According to hybrid DFT (HSE06), an iron-for-carbon substitution in Si2CN4 (silicon carbodiimide nitride) (Aea2, orthorhombic) has a nearest-neighbour distance dNN of Fe (neighbour: N), charge +1 of 1.70 Å, an off-center displacement of Fe (charge state +1) of 1.06 Å, a nearest-neighbour distance dNN of Fe (neighbour: N), charge 0 of 1.70 Å, an off-center displacement of Fe (charge state 0) of 1.06 Å, a nearest-neighbour distance dNN of Fe (neighbour: N), charge -1 of 1.74 Å and an off-center displacement of Fe (charge state -1) of 0.95 Å.